First-principles data

According to PET-OMat-S (machine-learned potential), Cu4GaSc (#216) has a volume of 14.0 Å^3/atom.
At the r²SCAN level, Au8Sn (#139) shows a density of 17.26 g/cc, a mean NN distance of 2.921 Å, an a-axis length of 8.811 Å, a unit-cell parameter c of 4.199 Å and an avg. NN distance at the Au site (12 neighbors) of 2.946 Å.
At the LDA level, GeSSe2Sn2 (#8) shows a volume of 23.6 Å^3/atom.
According to PBEsol, Ge3SiTa2 (#5) has a volume of 15.5 Å^3/atom.